DFT-PBEsol gives AuGaSe₂ (C2) (lattice fixed to that of AuInSe₂) (remark: without LO-TO splitting) a highest Γ-point phonon frequency of 213 cm^-1. DFT-HSE06 gives HfMoCo₄ (F4̄3m) a volume per atom of 12 Å3/atom. PET-OMat-S (machine-learned potential) gives ordered Ge₀.₁₂₅Si₀.₈₇₅ (P4̄m2) a volume per atom of 21 Å3/atom. DFT-r2SCAN gives Cu₂CdSnSTe₃ (Cm) (P = 2 GPa) a frequency of the lowest Γ-point optical mode (negative values denote imaginary frequencies) of 44.12 cm^-1. DFT-PBEsol predicts that W6PbGe2P3 (Cmm2) has a longitudinal wave velocity of the polycrystalline aggregate of 4.974 km/s, a vt (polycrystal) of 3.014 km/s and a Debye temperature from elastic wave velocities of 397.9 K. rVV10 gives Mg₂Be₃S₂Se₃ (R3m) an effective mass of electrons of 0.39 m0. r2SCAN+rVV10 gives ZrVCr4 (F-43m) a volume per atom of 14 Å3/atom. PET-MAD-S 1.6 (machine-learned potential) predicts that Zr₃C₂Si (P6₃/mmc) has a formation energy from the elements of -1.0 eV atom⁻¹. LDA+U gives Al3VO4Cl4 (Fmm2) (on the lattice of Sc3VO4Cl4) a largest local magnetic moment (spin contribution) of 1.974 μB. r2SCAN+D3(BJ) gives CdAl4P4Se (R3m) an effective mass of electrons of 0.35 m0. GFN1-xTB (tight binding) gives NbMoS₃Se (P3m1) (-1.5% uniaxial strain parallel to [112̄0]) (remark: doubtful: it relaxed to a cell whose proportions differ from the given one's by over 8%; without LO-TO splitting) a highest Γ-point phonon frequency of 367 cm^-1. PET-MAD-S 1.6 (machine-learned potential) predicts that Mg3Zn3S2Te4 (Cm) has a bulk modulus of 46 GPa.